Mg-doped layered hexagonal ZnO (33.3% of cation sites, layers held flat), σ = 0, single SQS configuration, Zn32Mg16O48
functional: LDA
remark: not checked against measurements
energy relative to the wurtzite phase: 49.9 meV per formula unit

gas-phase ion-pair formation e⁻ + ZnMe2(SMe2) → ZnMe(SMe2)⁺ + CH3⁻ + e⁻
functional: PBE0-D3(BJ)//ωB97X-D3(BJ)
remark: not checked against measurements
thermochemical threshold energy at 0 K: 8.09 eV

O vacancy with added 2 F near the interface of Si4O5N2 on Si(001), d_int = 0.3 Å (in a-Si4O5N2, from interface #1)
functional: r²SCAN
remark: one site in one model; shallow levels aren't counted
stable charge across the gap of Si: 0.00 e

180° ferroelectric domain wall parallel to (010) in the polar orthorhombic (Pca2_1) phase of HfO2, biaxially strained by -1% in the plane normal to the polar axis, with the tetragonal pattern kept and the polar layers offset by half a cell
functional: GGA-PBEsol
remark: not checked against measurements
wall energy: 396.2 mJ/m²
barrier for the whole wall to move one step (with oxygen staying in its cation tetrahedron): 126.3 mJ/m²
change in polarization across the wall (with oxygen staying in its cation tetrahedron): 114.8 μC/cm²

monoclinic ordered Sc0.125Al0.875N [Cm], point defect Zn_{i}, chemically ordered alloy, growth conditions giving the lowest formation energy, Δμ(Zn) = 0 eV with respect to elemental Zn
functional: r2SCAN with HSE06 band edges
remark: a lower state may be missing; not converged with the cell's size; not checked against measurements
formation energy with Fermi level at valence band top (charge -1): 11.71 eV
formation energy with Fermi level at valence band top (charge -2): 16.97 eV

methylated amorphous SiO2 (a model of SiOCH), with 2.8 Si-CH3 and 1.4 OH per nm², Si2Cl6 adsorbed on a full inhibitor layer of (dimethylamino)trimethylsilane (bound by SiMe3(NMe2) + H* → SiC3H9* + C2H7N; 0.7 per nm²), 1.45 nm² cell, gas at 10 Pa
functional: transition-state theory on r2SCAN+rVV10
remark: not checked against measurements; one patch of a glass that a learned potential made; the slab may have a lower form; with estimated vibrations
log10 of the equilibrium fractional coverage by the intact molecule, ignoring reactions (400 °C): -10.1

fluorine-passivated α-Al2O3(0001) with 15.3 fluorine atoms per nm², ligand transfer F* + SiCl2(CH3)2 → Cl* + SiFCl(CH3)2, which hands Cl to a top Al atom (originally bonded to 3 O and 3 F), surface area of 1.37 nm² per cell
functional: rev-vdW-DF2//r2SCAN+rVV10
remark: r2SCAN+rVV10 missed its lab check on barriers; a surface atom is also pulled from its site; the product has a lower form
overall barrier (largest rise from any state to a later one, desorption included): 2.86 eV

surface reaction SiI3OC(CH3)(CHC(CH3)(O))(ads) → acac(ads) + SiI3(ads) on PtSi(011) with Si termination (lattice parameters b < a < c), acac: acetylacetonate
functional: harmonic transition-state theory on RPBE//rev-vdW-DF2
remark: a pose with a barely broken bond is lower; only an estimate, as no saddle converged
log10 of the backward rate constant in s⁻¹ (300 °C, per site at unit coverages): -1.6